Calculated properties

ωB97M-V//r²SCAN+rVV10 run on NO on amorphous HfO₂ with fluorine at 6.7 per nm², intact molecule, surface coverage 0.84 nm^-2 (remark: not checked against measurements; one small patch, and a learned potential made the glass; the surface is metastable, as it has a lower form) finished: E_ads (negative for stable adsorption) = -0.48 eV
HISS run on monoclinic zirconium(IV) oxide [P2₁/c], antimony substituting for zirconium, net magnetization 1 μB (q = 0), 0 μB (q = -1) (remark: one charge is never the lowest (negative U)) finished: ΔQ (0/-1) = 2.41 amu^½ Å, largest single-atom relaxation between charge states 0 and -1 = 0.21 angstrom
rev-vdW-DF2 run on HfCp2NCl adsorbed on Hf/N-terminated HfN(100) finished: shortest bond from adsorbate Hf to surface Hf = 3.64 angstrom, minimum bond length from adsorbed-species chlorine to surface hafnium = 2.65 angstrom, minimum bond length from adsorbed-species nitrogen to surface hafnium = 1.93 angstrom, maximum Hf–C bond distance in the adsorbate = 2.60 angstrom, r_max(C–C), adsorbate-internal bonds = 1.43 angstrom, Hf–Cl bond length in the adsorbate = 2.58 angstrom
r2SCAN run on θ-aluminum(III) oxide, fluorine substituting for oxygen, O site surrounded by 3 Al atoms averaging 1.79 Å away, m_tot(q = +1) = 0 μB, m_tot(q = 0) = 1 μB, q = +1 not in its ground-state configuration (remark: one charge is never the lowest (negative U); from an extrapolated curve; such barriers missed their lab check, and real ones can be far lower) finished: ΔE_b for electron capture, q = +1 (classical, from potential energy curves along the configuration coordinate) = 0.38 eV, Marcus activation energy for electron capture by the defect in charge state +1 = 0.39 eV, hole capture barrier from Marcus theory (initial charge state 0) = 0.69 eV
r²SCAN-D4//rev-vdW-DF2 run on gaseous CuC3F5O2 in the saturated vapor over solid Cu4(C3F5O2)4 (C3F5O2 has SMILES O=C([O-])C(F)(F)C(F)(F)F), ordered model of a disordered molecular solid, P1̄ symmetry, primitive-cell Z = 2 (remark: the same calculation in rev-vdW-DF2 missed its lab check on differences between like compounds; melting and decomposition are ignored; this method overstates metal-organics' vapor pressures, on average over tenfold; the crystal's bond lengths may be wrong, to judge by measurements; a very soft mode may overstate the entropy and pressure) finished: vapor mole fraction y_i at P_sat = 1 Torr = 7.4e-15
ωB97M-V/SMD//B3LYP-D4 run on aqueous Sn-O scission with H₃PO₄ as the etching species (Sn(OH)F₂-OSn(OH)₃ cluster for SnO₂), pathway with the entering group first bound to the metal, at 1 M etchant with 3 more explicit waters (remark: this method missed its lab check; no saddle was found, so a constrained structure stands in for it; includes the metal's uptake of water; the metal may hold too few waters; forms with a further bridge, which can be much lower, were left out) finished: G(TS2) − G(separated reactants) for the Sn–O bond-breaking step at 25 °C = -107.7 kJ mol⁻¹
HSE06 ΔSCF run on Al₂O₃/InP(001) stack (In-terminated substrate), O atom (bonded to 1 P at 1.54 Å and 1 Al at 1.79 Å with an angle of 119°; bonded to the added P; 0.7 Å into the amorphous Al2O3 from the interface) at P on In's site (charge +2; 0.4 Å into the InP from the interface) in a stack (remark: atoms' shifts narrowly missed their lab check; one small model of the interface; includes a wider rearrangement of the stack; atoms move off their sites) finished: O 1s core-level shift (CLS) referenced to the same atom in the defect-free cell = 2.44 eV
r2SCAN run on amorphous InGaZnO₄ cooled from the melt at 270 K/ps, O atom (bonded to 2 Ga and 2 Zn; 3.17 Å from the defect) at an O vacancy with one H 2.1 Å away (charge -1; as H on metal; the missing O was bonded to 1 Ga and 3 Zn; the metals nearest to the vacant site are Ga at 1.7 Å, Zn at 1.8 Å, Zn at 2.0 Å, Zn at 2.6 Å and Zn at 2.7 Å) (remark: such values missed their lab check; a learned potential made the glass; it may ionize in a larger cell; metals trap two of the electrons, and in HSE06 such forms are almost never as stable as charge +1; includes a lasting rearrangement of the glass) finished: C_Q (e²qQ/h) of ¹⁷O = 3.21 MHz, EFG asymmetry parameter η = 0.51
HSE06 run on missing O atom with N added, near the boundary of amorphous Al₂O₃ on amorphous InGaZnO₄, within non-crystalline InGaZnO₄, 1.5 Å from interface no. 1 (remark: one site in one model; a nearby site is lower; a lower state of another sort isn't counted; a lower structure may be missing; the passivant doesn't stay bonded at the defect; includes a wider rearrangement of the stack; its depth differs with its charge; not checked against measurements) finished: binding energy of N relative to a free N atom (positive if bound), Fermi level at the VBM of amorphous InGaZnO₄ = 8.20 eV, N binding energy with E_F at midgap of a-InGaZnO₄ (free-atom reference, positive = bound) = 4.26 eV
HSE06 run on HfZrO4 [Pc], La on Hf's site next to a vacancy of O, polar orthorhombic phase, Hf and Zr in alternate (001) planes, charge +2, spin 1/2, on the O site with 2 Hf and 1 Zr at a mean 2.11 Å, about C1 symmetry, nucleus: Hf with 7 O at 2.01 to 2.24 Å, 2.2 Å from the atom with the most spin (remark: the defect's images may have set the spin's place; the isotropic part lacks core polarization) finished: ¹⁷⁷Hf A-tensor eigenvalue of smallest magnitude = -20.9 MHz, principal component of A(¹⁷⁷Hf) with the second-largest magnitude = -22.0 MHz, ¹⁷⁷Hf HFC principal value A_ii (greatest in magnitude) = -23.9 MHz
r²SCAN+rVV10 run on perovskite BaZrO3 with 2 Ta for Zr and 1 Ba vacancy in 8 formula units, lowest arrangement found, stress-free, space group R-3m (remark: not checked against measurements) finished: average bond length at the Ba sites = 2.918 angstrom, min. Ba bond length = 2.808 angstrom, Ba effective coordination number = 11.9, maximum displacement d_max of Ba from its ideal site = 0.00 angstrom, average bond length at the Zr sites = 2.097 angstrom, min. Zr bond length = 2.057 angstrom
r2SCAN run on α-quartz germanium(IV) oxide, vacancy on the oxygen sublattice neighboring phosphorus substituting for germanium, net charge -1 e (remark: such values missed their lab check) finished: initial-state shift in O 1s core-electron binding energy (ΔCEBE) from its perfect-crystal value, for a single atom 3.0 Å from the defect center = -0.43 eV, initial-state shift in O 1s core-electron binding energy (ΔCEBE) from its perfect-crystal value, for a single atom 3.1 Å from the defect center = -0.46 eV, initial-state shift in Ge 2p core-electron binding energy (ΔCEBE) from its perfect-crystal value, for a single atom 3.1 Å from the defect center = -0.31 eV, initial-state shift in O 1s core-electron binding energy (ΔCEBE) from its perfect-crystal value, for a single atom 3.2 Å from the defect center = -0.73 eV, initial-state shift in Ge 2p core-electron binding energy (ΔCEBE) from its perfect-crystal value, for a single atom 3.8 Å from the defect center = -0.99 eV, initial-state shift in O 1s core-electron binding energy (ΔCEBE) from its perfect-crystal value, for a single atom 3.8 Å from the defect center = -1.75 eV
PBEsol on HSE06 geometries run on h-BN [P63/mmc], Al on B's site next to Si on B's site, at the measured lattice, charge 0, spin 1/2, about C1 symmetry, nucleus: Si with 3 N at 1.68 to 1.71 Å, part of the defect and with the most spin (remark: the isotropic part lacks core polarization) finished: ²⁹Si isotropic hyperfine coupling constant = -724 MHz, anisotropic part b of the silicon-29 hyperfine interaction (where A∥ = a + 2b) = -55.0 MHz
TASK on r²SCAN geometries run on InAlP2 (P-4m2) with Mg on 3.12% of the Al sites (3.4×10²⁰ cm⁻³), ordered alloy, periodic array of neutral dopants, at the undoped r2SCAN lattice, no spin-orbit coupling (remark: the same calculation in HSE06 missed its lab check; the band edge that is followed isn't the host's outermost in this method) finished: theoretical change in E_g with doping (host-like valence edge to host-like conduction edge) = -0.014 eV
HSE06 run on O at an interstitial site in amorphous In-Ga-Zn oxide (In:Ga:Zn = 5:1:6 at. ratio), at a site where it rests at charge 0 as a peroxide ion, with O bonded to In at 2.17 Å, Zn at 2.21 Å, In at 2.55 Å, and O bonded to In at 2.13 Å, In at 2.38 Å, In at 2.41 Å (remark: a learned potential made the glass; not checked against measurements, and a related check on crystals missed; the RPA puts such levels lower in energy; one site in one model) finished: (0/2-) defect level below the bottom of the conduction band = 0.75 eV
r2SCAN run on amorphous Ga-Zn-O with Ga:Zn = 1:5, Zn atom (bonded to 4 O; 2.44 Å from the defect) at interstitial H (charge +1; as a hydroxyl; nearest metals Zn at 2.3 Å, Zn at 2.4 Å, Zn at 2.4 Å, Ga at 2.6 Å and Zn at 3.1 Å) (remark: not checked against measurements; a learned potential made the glass; includes a lasting rearrangement of the glass; without the cell's charged background, about 0.2 eV higher per unit of positive charge; with the core hole its sign may differ) finished: Zn 1s BE shift (initial state only) vs. mean Zn BE of the defect-free film = -0.10 eV, initial-state Zn 1s core-level binding energy shift relative to the same atom in the defect-free structure = 0.32 eV
PBEsol run on clean Mo(110), band of the wag of H bonded to Mo and Si (one mode per cell) at the reacting site after the step SiH3* → SiH2* + H* (earlier: SiH4 dissociates at its bond to H), computational cell 1.1 nm² in area (remark: not checked against measurements; the product may have lower forms) finished: surface-normal component of the infrared intensity per cell = 0.0 km/mol
LAK on r²SCAN geometries run on In-site-doped InP (F-43m) with 6.1×10²⁰ Tl atoms per cm³ (3.12% of that sublattice), ordered doping with neutral centers, lattice parameters constrained to undoped r2SCAN+rVV10 values, excluding spin-orbit coupling (remark: not checked against measurements) finished: conduction band velocity normalized to the undoped band's at the level one electron per dopant would reach (corrected for the dopant array's band folding) = 0.97, retained spectral weight (unfolded conduction band, at the level for 1 electron/dopant) = 96 %, proportion of conduction-band wavefunction weight on Tl sites at E_F assuming one electron per dopant = 7.0 %, contribution of the replaced host atom to the conduction band before doping, at the Fermi level for one electron per dopant = 1.9 %
optB88-vdW//rev-vdW-DF2 run on SiCH₃* → CH₃* + Si* on Ti₅Si₃(0001) (Si/Ti-terminated) (remark: not checked against measurements; the program warned about an electronic state) finished: reaction energy E_rxn, non-interacting separate adsorbates = -0.54 eV
transition-state theory on r²SCAN+rVV10 run on amorphous As₂Se₃ network, reaction As-As + H2 → As-H + H-As of one molecule with one As-As bond, at one 2.51 Å bond picked for a low transition state and as typical, with the attacked As bonded to 1 Se and 2 As, and the leaving As to 2 Se and 1 As at angles of 89° and 107° to the bond (remark: not checked against measurements; a learned potential made the glass; other bonds change too; may be several orders of magnitude too high; no tunnelling or back reaction) finished: log10 of the reaction rate constant k in s⁻¹ at 25 °C, starting from the molecular precursor state beside the bond = -18.8, log10 per-bond rate (s⁻¹, equilibrated with 1 bar of gas, 25 °C) = -26.2
PBEsol with a finer k-mesh on r²SCAN+rVV10 geometries run on a shorted capacitor of polar (Pca21) Hf0.5Zr0.5O2 (001) between Ti-ended TiN(111) electrodes, 8 cation planes thick, ordered alloy, rock-salt TiN strained to fit the film, abrupt single-domain model, polarization counted from cubic fluorite, with Ta in place of the metal of the electrode's first plane at its top interface, at the bottom electrode (remark: the same calculation in r2SCAN+rVV10 missed its lab check; includes any change in the interface's bonding) finished: ΔΦ_B for electrons (P away from electrode − P toward electrode) = 0.47 eV
DD-PBE0 on HSE06 geometries run on hexagonal lanthanum sesquioxide, chromium substituting for lanthanum, spin-2 center in the -1 charge state, symmetry close to C1 finished: spin population summed over all Cr atoms = 3.72 electrons, spin population summed over all La atoms = 0.05 electrons, spin population summed over all O atoms = 0.23 electrons
HSE06 run on polar orthorhombic (Pca21) ZrO2 with Ge on 6.25% of the cation sites and Ce on 6.25% of the cation sites, stress-free, one quasi-random Zr28Ge2Ce2O64 cell, single domain, axis 1 the long one and 3 along the polarization as counted from fluorite (remark: not checked against measurements; the polar phase is strongly distorted; uncertain, as one strain is very soft) finished: d33 = -13.2 pm/V, d31 = 6.4 pm/V, d32 = -17.8 pm/V, d15 = -86.7 pm/V, d24 = 42.9 pm/V
HSE06 run on c-elemental silicon, nickel interstitial neighboring substitutional gallium, charge 0, spin 1/2, about Cs symmetry, nucleus: Ni with 5 Si at 2.31 to 2.36 Å and 1 Ga at 2.37 Å, part of the defect and with the most spin (remark: transition-metal guests' couplings missed their lab check; much of the isotropic part may be the PAW potential's error; the orbital term is left out, and may be large) finished: isotropic component of the nickel-61 hyperfine tensor = 55.2 MHz
r²SCAN-D4//ωB97X-D3(BJ) run on gas-phase ligand exchange Ta((CH3)3CN)(N(CH3)2)3 + Al(CH3)3 → Ta((CH3)3CN)(N(CH3)2)2(CH3) + Al(N(CH3)2)(CH3)2 (remark: not checked against measurements) finished: enthalpy change of the reaction at 298 K = -0.8 kJ mol⁻¹
HSE06 ΔSCF on r²SCAN geometries run on cubic indium monophosphide [F4̄3m], oxygen substituting for phosphorus neighboring nitrogen substituting for phosphorus, charge +1, atom: In with 1 N at 2.19 Å and 2 P at 2.54 Å, 2.2 Å from the defect (remark: such values missed their lab check, which had only other elements; one k-point can split like atoms by about 0.3 eV) finished: In 3d core-level binding energy shift from the defect-free crystal = 1.03 eV
r²SCAN with half a core hole run on amorphous In-Ga-O with In:Ga = 1:5, O atom (neighbours Ga at 1.85 Å (which has 4 O), Ga at 1.87 Å (5 O), Ga at 1.93 Å (5 O)), quenched structure 3, no defects, broadening of 1 eV, energy axis shifted so the ZnO peak matches experiment (remark: not checked against measurements; a learned potential made the glass) finished: maximum cross-section σ_max of the 1st of 2 O K-edge absorption peaks = 0.83 Mb, σ_peak (O K-edge, 2nd of 2 peaks) = 1.37 Mb
optB86b-vdW run on bilayer of GaSe-type GaInS2 (S-Ga-In-S from the bottom) on GaSe in AbbA AbbA stacking, site letters run upward, cations lowercase and anions uppercase, layers constrained to equal in-plane lattice constants (remark: not checked against measurements; sensitive to the choice of valence shells) finished: stacking energy relative to AbbA BccB = 74.64 meV per unit cell, interlayer spacing d (between the facing atomic planes) = 3.794 angstrom
PBEsol run on silver substituted for silicon at the (011) twin boundary in MnP-structured NiSi, one solute per 0.66 nm² of boundary area (remark: not checked against measurements) finished: minimum segregation energy over all sites, relative to a substitutional site in bulk NiSi (negative if bound) = 0.09 eV
HSE06 ΔSCF on r²SCAN+rVV10 geometries run on bare wurtzite ZnO(101̄0) surface, C atom (in C4H10N; bonded to 3 H and C; one of 2 alike) of the adsorbed product of the step SiH2(NEt2)2 → SiH2(NEt2)* + NEt2*, surface coverage 0.75 nm⁻² (remark: not checked against measurements; the product may have lower forms) finished: core-level C 1s binding-energy shift relative to C bonded to 3 H and C in gaseous SiH2(NEt2)2 = -0.40 eV
LAK on r²SCAN geometries run on amorphous phase of In-Ga-Zn-O with 1:3:2 cation stoichiometry, O atom (bonded to 1 In, 2 Ga and 1 Zn; 3.71 Å from the defect) at interstitial H (charge +1; as a hydroxyl; nearest metals Ga at 2.4 Å, Ga at 2.5 Å, Ga at 2.5 Å, Zn at 2.6 Å and In at 3.1 Å) (remark: such values missed their lab check; a learned potential made the glass) finished: C_Q (e²qQ/h) of ¹⁷O = -2.36 MHz
ωB97X-D3(BJ) run on gaseous Y(allyl)3⁺, doublet, cation of: tris(allyl)yttrium finished: minimum Y–C distance between central atom and ligand = 2.407 angstrom, center-to-ligand d_max(Y–C) = 2.895 angstrom, smallest allyl-Y-allyl angle = 113 degrees, largest allyl-Y-allyl angle = 124 degrees